formula, space group, case, method, mean density of states in a window of roughly ±0.4 eV centred on EF [states/eV per atom]
Au₂Ni₁₀SrB₆, P1, long dopant–dopant distance, BLYP, 0.450